First-principles data

* MAX-phase Hf2SnN: PBEsol bulk modulus 162 GPa
* B2ClBr5 (Pm, No. 6): PET-MAD-S 1.6+D3(BJ) (machine-learned potential) bulk modulus 8 GPa
* AgNiTe2 (R-3m, No. 166): SevenNet-l3i5 (machine-learned potential) bulk modulus 66 GPa
* VAu (P2/m): SevenNet-l3i5 (machine-learned potential) bulk modulus 166 GPa
* K4Se3S (P3m1): PBEsol bulk modulus 16 GPa
* KSr2NSe (P4/mmm): PET-OMAD-S (machine-learned potential) bulk modulus 38 GPa
* Ti3Cu (P4/mmm, No. 123): PET-OMAD-S (machine-learned potential) bulk modulus 112 GPa
* Ta2AuMg (P4/mmm): HSE06 bulk modulus 140 GPa